Calculated properties

[MS2] orthorhombic ordered Sn0.5Ge0.5OTe (space group Cmmm): density of states within about 0.2 eV of the Fermi level = 0.288 states/eV per atom